In at the Sn position (In(Sn)) (site 1 of 4) in Sn4GeS4Se (Cm, monoclinic) (1 in 12) was studied in rMS-RPBEl (remark: doubtful: it includes the strain energy of another functional's geometry), where its ΔE_sub equals 0.3 eV.

Within DFT-PBEsol, In2GaTe3 (C2/m, monoclinic) is found to have a N(E) within ~0.4 eV of E_F of 0.419 states/eV per atom.

Li at the Co position (Li(Co)) in TiCo (Pm-3m, cubic) (1 in 16) was studied in DFT-PBEsol (remark: doubtful), where its cell spin magnetic moment equals 9.744 μB.

Within mTASK, BaSe2S (P-421m) is found to have an electron effective mass of 0.76 mₑ.

Within DFT-HSE06, Ag3SF2 (C2/m, monoclinic) is found to have a N(E) within ~0.4 eV of E_F of 0.203 states/eV per atom.

The (10-10) surface plane of Mg3PdAl3Ge2 (P-62m, hexagonal) (5.8 Å film) was studied in DFT-HSE06, where its calculated band gap equals 0.0 eV.

Within DFT-PBEsol, O at the N position (O(N)) in HfZr2N (R-3m, rhombohedral) (1 in 7) is found to have a ΔE_sub of -1.5 eV.

Sr at the La position (Sr(La)) (6-fold site) in La3Al2 (P4/mbm, tetragonal) (1 in 18) was studied in DFT-PBEsol, where its ΔE_sub equals 0.5 eV.